| compound | space group | system | experiment | theory | remark | result |
|---|---|---|---|---|---|---|
| Ag<sub>3</sub>Zn<sub>4</sub> | I4/mmm | - | - | PET-OMAD-S (machine-learned potential) | doubtful: it relaxed to a cell whose proportions differ from the given one's by over 8% | lowest optical phonon at the zone centre (negative if imaginary) 67.21 cm⁻¹ |
| InNb<sub>2</sub> | I4/mmm | - | - | PET-OMAD-S (machine-learned potential) | - | lowest optical phonon at the zone centre (negative if imaginary) 149.6 cm⁻¹ |
| Cu<sub>2</sub>Pt<sub>4</sub>Se<sub>3</sub>S<sub>3</sub> | P3m1 | - | - | MACE-MPA-0 (machine-learned potential) | - | lowest optical phonon at the zone centre (negative if imaginary) 52.93 cm⁻¹ |
| AlInPbF<sub>6</sub> | P312 | - | - | PBEsol | - | lowest optical phonon at the zone centre (negative if imaginary) -68.41 cm⁻¹ |
| NbTiCrN<sub>3</sub> | I4mm | - | - | PBEsol | not the ground state | lowest optical phonon at the zone centre (negative if imaginary) 115.5 cm⁻¹ |
| TiCuPtAl | F-43m | - | - | SevenNet-0 (machine-learned potential) | doubtful: it relaxed to a cell whose proportions differ from the given one's by over 8% | lowest optical phonon at the zone centre (negative if imaginary) 68.77 cm⁻¹ |
| CuGe<sub>4</sub> | P3<sub>1</sub>21 | - | - | SevenNet-0 (machine-learned potential) | - | lowest optical phonon at the zone centre (negative if imaginary) 36.81 cm⁻¹ |
| K5HBr4 | R-3m | - | - | PET-MAD-S 1.6 (machine-learned potential) | - | lowest optical phonon at the zone centre (negative if imaginary) 34.59 cm⁻¹ |
| Ni<sub>3</sub>CoY<sub>2</sub>Si<sub>4</sub> | P-4m2 | - | - | PET-OMat-S (machine-learned potential) | - | lowest optical phonon at the zone centre (negative if imaginary) 118.4 cm⁻¹ |
| tetragonal magnesium fluoride | - | - | electronic permittivity 1.9 (rutile), refractive index 1.38 (tetragonal, anisotropic), size of the birefringence 0.012 (single crystal, at 589.3 nm) | PBEsol | - | lowest optical phonon at the zone centre (negative if imaginary) 84.71 cm⁻¹; mean electronic relative permittivity 2.040; long-wavelength refractive index (mean over directions) 1.428; birefringence (extraordinary less ordinary index) 0.013 |
| GaInYN<sub>3</sub> | Imm2 | - | - | PET-OMat-S (machine-learned potential) | - | lowest optical phonon at the zone centre (negative if imaginary) -193.2 cm⁻¹ |
| IrCo2CuGa4 | R-3m | - | - | PBEsol | - | lowest optical phonon at the zone centre (negative if imaginary) 58.80 cm⁻¹ |
| Si<sub>2</sub>HCl<sub>5</sub> | P2<sub>1</sub>/c | external pressure of 0.5 GPa | - | r2SCAN+D3(BJ) | - | lowest optical phonon at the zone centre (negative if imaginary) 20.45 cm⁻¹ |
| Ag<sub>2</sub>SrS<sub>2</sub> | C2/c | - | - | SevenNet-l3i5 (machine-learned potential) | - | lowest optical phonon at the zone centre (negative if imaginary) 19.83 cm⁻¹ |
| ZrFeRu4 | F-43m | - | - | SevenNet-0 (machine-learned potential) | - | lowest optical phonon at the zone centre (negative if imaginary) 53.26 cm⁻¹ |
| C<sub>10</sub>H<sub>6</sub>O<sub>6</sub> | C2/c | external pressure of 1.5 GPa | - | HSE06+D3(BJ) | - | lowest optical phonon at the zone centre (negative if imaginary) 62.23 cm⁻¹ |
| CoTi<sub>2</sub>Sb | P2<sub>1</sub>/m | - | - | PBEsol | - | lowest optical phonon at the zone centre (negative if imaginary) 92.28 cm⁻¹ |
| C<sub>16</sub>H<sub>8</sub>Br<sub>2</sub>As<sub>2</sub>O<sub>2</sub> | P2<sub>1</sub>/c | - | - | MACE-MPA-0+D3(BJ) (machine-learned potential) | doubtful: the cells may differ in a second way, such as a distortion that only some of them made, so their differences needn't come from the stated change | lowest optical phonon at the zone centre (negative if imaginary) 27.91 cm⁻¹ |
| Pd<sub>2</sub>Co<sub>2</sub>Fe<sub>7</sub>Mn<sub>3</sub> | P4mm | - | - | SevenNet-l3i5 (machine-learned potential) | - | lowest optical phonon at the zone centre (negative if imaginary) 43.44 cm⁻¹ |
| Rb3NiH6 | Fm-3m | - | - | AM05 | - | lowest optical phonon at the zone centre (negative if imaginary) 81.21 cm⁻¹ |
| CS<sub>14</sub> | R-3m | external pressure of 1.5 GPa | - | PBEsol+D3(BJ) | - | lowest optical phonon at the zone centre (negative if imaginary) 46.07 cm⁻¹ |
| SnGe<sub>3</sub>C<sub>10</sub> | R3m | - | - | PET-MAD-S 1.6 (machine-learned potential) | - | lowest optical phonon at the zone centre (negative if imaginary) 43.60 cm⁻¹ |
| Ir2HgGa | Fm-3m | - | - | PBEsol | - | lowest optical phonon at the zone centre (negative if imaginary) 101.8 cm⁻¹ |
| PbAuLa | P6<sub>3</sub>mc | shear strain of +0.75% between the [1-100] and [0001] directions | - | MACE-MPA-0 (machine-learned potential) | - | lowest optical phonon at the zone centre (negative if imaginary) 47.82 cm⁻¹ |